DFT results

formula & system & functional & remark & mean F-Mo ICOHP (added F bonded to 2 Mo) [eV] & mean F-Mo bond order ICOBI (added F bonded to 2 Mo) \\
\hline
Mo(110), with half a layer of O in threefold hollows (2×1), after adsorbing 21.5 F per nm² & 1.12 nm² cell & r2SCAN+rVV10 & a rebuilt layer, which a real surface needn't reach; from a provisional projection & -3.24 & 0.37 \\